Computed values

Calculations on a vacancy on the C sublattice complexed with a vacancy on the Si sublattice (V_C–V_Si) in zincblende SiC (3C polytype, charge 0, spin 1, about C3v symmetry, nucleus: C with 4 Si at 1.88 to 1.91 Å, 2.98 Å from the atom with the most spin, mean of 6 alike) with PBEsol on HSE06 geometries yield an isotropic HFCC for ¹³C of 5.48 MHz, an axial component b of the carbon-13 hyperfine tensor (A∥ = a + 2b) of 1.75 MHz and a net spin within the atom's Voronoi cell of 0.032 electrons.